compound  symmetry  theory  result
titanium niobium nitride TiNb<sub>3</sub>N<sub>4</sub>  Pm-3m  r2SCAN  Re(ε) at 633 nm -22; ε<sub>2</sub> at 633 nm 5.7
Cr<sub>2</sub>Ni<sub>6</sub>Pt intermetallic  C2/m  r2SCAN  elastic stiffness constant C<sub>11</sub> 325 GPa; elastic stiffness constant C<sub>12</sub> 159 GPa; elastic stiffness constant C<sub>13</sub> 113 GPa; elastic stiffness constant C<sub>22</sub> 273 GPa; elastic stiffness constant C<sub>23</sub> 158 GPa; elastic stiffness constant C<sub>33</sub> 328 GPa
Mg(VO)4(PO4)4  P1  r2SCAN+U  magnetic Curie temperature 1.6 K; magnetic transition temperature (MFA) 4.0 K; Curie-Weiss temperature θ<sub>CW</sub> 3.9 K; magnon band width 3.3 meV
MgZr5Ni6  Immm  r2SCAN  ⟨ε<sub>2</sub>^inter⟩ (800–2500 nm) 41